rSCAN run on ordered YCI0.5Br0.5, 2D form (remark: doubtful: it includes the strain energy of another functional's geometry) finished: energy of mixing from YCBr and YCI as such sheets = -0.167 meV/atom